First-principles data

* single Ru adatom on the Ta_0.75Mo_0.25 top layer of Ta(110): transition-state theory on RPBE with r2SCAN+rVV10's prefactor (remark: not checked against measurements; the added element's arrangement is assumed) k_hop per path along the easiest direction (T = 25 °C) 0.13 s⁻¹, k_hop per path along the easiest direction (T = 100 °C) 55 s⁻¹, k_hop per path along the easiest direction (T = 250 °C) 57000 s⁻¹, k_hop per path along the easiest direction (T = 400 °C) 2.6e+06 s⁻¹
* a single Co adatom on Cu(111) with a quarter monolayer of S: transition-state theory on PBEsol with r2SCAN+rVV10's prefactor (remark: not checked against measurements; the added element's arrangement is assumed) k_hop per path along the easiest direction (T = 25 °C) 12 s⁻¹, k_hop per path along the easiest direction (T = 100 °C) 2500 s⁻¹, k_hop per path along the easiest direction (T = 250 °C) 1.1e+06 s⁻¹, k_hop per path along the easiest direction (T = 400 °C) 3.4e+07 s⁻¹
* Ti adatom on Ti(0001), ε_biax = −1.5%: transition-state theory on RPBE with PBEsol's prefactor (remark: not checked against measurements; only a scale, as the barrier is under 3 kT) k_hop per path along the easiest direction (T = 250 °C) 8.3e+10 s⁻¹, k_hop per path along the easiest direction (T = 400 °C) 1.4e+11 s⁻¹
* isolated P atom on a single MoS2 layer: transition-state theory on r2SCAN+rVV10 (remark: this method missed its lab check on barriers) k_hop per path along the easiest direction (T = 25 °C) 43 s⁻¹, k_hop per path along the easiest direction (T = 100 °C) 4900 s⁻¹, k_hop per path along the easiest direction (T = 250 °C) 1.1e+06 s⁻¹, k_hop per path along the easiest direction (T = 400 °C) 2.2e+07 s⁻¹
* single Ge atom adsorbed on Si(111) with a monolayer of H (one atop each top-layer Si atom): transition-state theory on rev-vdW-DF2 (remark: the same calculation in r2SCAN+rVV10 missed its lab check on barriers; it has partly or wholly broken a bond of the surface; the prefactor is assumed, and may be tenfold off) k_hop per path along the easiest direction (T = 25 °C) 8.1e-05 s⁻¹, k_hop per path along the easiest direction (T = 100 °C) 0.25 s⁻¹, k_hop per path along the easiest direction (T = 250 °C) 2600 s⁻¹, k_hop per path along the easiest direction (T = 400 °C) 470000 s⁻¹
* Ru adatom on a pseudomorphic monolayer of Co on Ru(0001): transition-state theory on PBEsol (remark: not checked against measurements; the adatom is metastable, as it's lower once it enters or rearranges the surface; a lower route may have been missed; it's partly embedded in the top layer; functionals disagree on its spin; the added element's arrangement is assumed) k_hop per path along the easiest direction (T = 25 °C) 8400 s⁻¹, k_hop per path along the easiest direction (T = 100 °C) 500000 s⁻¹, k_hop per path along the easiest direction (T = 250 °C) 5.4e+07 s⁻¹, k_hop per path along the easiest direction (T = 400 °C) 7.1e+08 s⁻¹
* Mo adatom on Rh(111): transition-state theory on PBEsol (remark: the same calculation in r2SCAN+rVV10 missed its lab check on barriers) k_hop per path along the easiest direction (T = 25 °C) 95000 s⁻¹, k_hop per path along the easiest direction (T = 100 °C) 3.1e+06 s⁻¹, k_hop per path along the easiest direction (T = 250 °C) 1.7e+08 s⁻¹, k_hop per path along the easiest direction (T = 400 °C) 1.6e+09 s⁻¹
* Cu_1 on clean GaAs(110): transition-state theory on PBEsol with r2SCAN+rVV10's prefactor (remark: the same calculation in r2SCAN+rVV10 missed its lab check on barriers; the adatom is metastable, as it's lower once it enters or rearranges the surface; only a scale, as the barrier is under 3 kT) k_hop per path along the easiest direction (T = 100 °C) 2.1e+11 s⁻¹, k_hop per path along the easiest direction (T = 250 °C) 4.2e+11 s⁻¹, k_hop per path along the easiest direction (T = 400 °C) 6.2e+11 s⁻¹
* single Ir adatom on Ir(110)-(1×2), with missing rows: transition-state theory on r2SCAN+rVV10 (remark: this method missed its lab check on barriers) k_hop per path along the easiest direction (T = 25 °C) 1.1e-10 s⁻¹, k_hop per path along the easiest direction (T = 100 °C) 3e-06 s⁻¹, k_hop per path along the easiest direction (T = 250 °C) 0.34 s⁻¹, k_hop per path along the easiest direction (T = 400 °C) 220 s⁻¹
* single Cu atom adsorbed on the Co(0001) surface at 1/4 ML C coverage: transition-state theory on RPBE (remark: not checked against measurements; the added element's arrangement is assumed; only a scale, as the barrier is under 3 kT) k_hop per path along the easiest direction (T = 400 °C) 1.5e+11 s⁻¹
* isolated Mg_ad on θ-TaN(0001) (clean, Ta termination): transition-state theory on r2SCAN+rVV10 with rev-vdW-DF2's prefactor (remark: this method missed its lab check on barriers; the slab's magnetism may be an artefact; only a scale, as the barrier is under 3 kT) k_hop per path along the easiest direction (T = 400 °C) 2.3e+11 s⁻¹
* single Co adatom on the Mo_0.75W_0.25 top layer of Mo(110): transition-state theory on RPBE with r2SCAN+rVV10's prefactor (remark: not checked against measurements; functionals disagree on its spin; the added element's arrangement is assumed) k_hop per path along the easiest direction (T = 25 °C) 1100 s⁻¹, k_hop per path along the easiest direction (T = 100 °C) 83000 s⁻¹, k_hop per path along the easiest direction (T = 250 °C) 1.2e+07 s⁻¹, k_hop per path along the easiest direction (T = 400 °C) 1.9e+08 s⁻¹
* Ir adatom on W(211): transition-state theory on PBEsol (remark: the same calculation in r2SCAN+rVV10 missed its lab check on barriers; the search for paths was incomplete; a saddle lies slightly off the traced path) k_hop per path along the easiest direction (T = 25 °C) 4.6 s⁻¹, k_hop per path along the easiest direction (T = 100 °C) 950 s⁻¹, k_hop per path along the easiest direction (T = 250 °C) 420000 s⁻¹, k_hop per path along the easiest direction (T = 400 °C) 1.2e+07 s⁻¹
* As_1 on clean InAs(110): transition-state theory on PBEsol with r2SCAN+rVV10's prefactor (remark: the same calculation in r2SCAN+rVV10 missed its lab check on barriers; probably depends on the cell's size) k_hop per path along the easiest direction (T = 25 °C) 2e+07 s⁻¹, k_hop per path along the easiest direction (T = 100 °C) 2.2e+08 s⁻¹, k_hop per path along the easiest direction (T = 250 °C) 3.6e+09 s⁻¹, k_hop per path along the easiest direction (T = 400 °C) 1.7e+10 s⁻¹
* graphene-supported single Co adatom: transition-state theory on r2SCAN+rVV10 (remark: this method missed its lab check on barriers; functionals disagree on its spin; only a scale, as the barrier is under 3 kT) k_hop per path along the easiest direction (T = 25 °C) 2.6e+11 s⁻¹, k_hop per path along the easiest direction (T = 100 °C) 4.5e+11 s⁻¹, k_hop per path along the easiest direction (T = 250 °C) 8.4e+11 s⁻¹, k_hop per path along the easiest direction (T = 400 °C) 1.2e+12 s⁻¹
* Mg adatom on bare TiN(111), Ti-terminated: transition-state theory on RPBE with rev-vdW-DF2's prefactor (remark: the same calculation in r2SCAN+rVV10 missed its lab check on barriers; the program warned about an electronic state; the slab's magnetism may be an artefact; only a scale, as the barrier is under 3 kT) k_hop per path along the easiest direction (T = 25 °C) 3.2e+11 s⁻¹, k_hop per path along the easiest direction (T = 100 °C) 4.7e+11 s⁻¹, k_hop per path along the easiest direction (T = 250 °C) 7.3e+11 s⁻¹, k_hop per path along the easiest direction (T = 400 °C) 9.4e+11 s⁻¹